FeSnMgF6 (C2, monoclinic), (1 0 0) facet, thickness t = 5.3 Å
functional: HSE12s
magnetic moment: 0.4 μB/atom

Ni6PtGe (P-6m2, hexagonal), point defect Pt_{Ni}^0 (site 2 of 2), 24-atom supercell, referenced to the pure elements
functional: MACE-MPA-0 (machine-learned potential)
formation energy: 0.1 eV

ZrSc4O (P-1, triclinic), point defect Zr_{i}^0, 36-atom supercell, referenced to the pure elements
functional: HSE06
remark: doubtful: it includes the strain energy of another functional's geometry
formation energy: 2.6 eV

Mo3Ge4Si2 (C2/m, monoclinic), point defect Vac_{Ge}^0 (next to 3 Ge, 5 Mo and 2 Si), 27-atom supercell, referenced to the pure elements
functional: PBEsol
formation energy: 2.4 eV